First-principles data

Calculations on O2 as a molecular interstitial in a low-density model of amorphous InGaZnO4 at 5.24 g/cm³ (adjacent to a void, where the charge 0 state is a triplet O2 molecule with no metal bound to either O) with HISS (remark: a learned potential made the glass; not checked against measurements, and a related check on crystals missed; one site in one model) yield a (0/2−) CTL below the CBM of 0.77 eV, a (0/1−) CTL below the CBM of 0.78 eV and a (1−/2−) CTL below the CBM of 0.76 eV.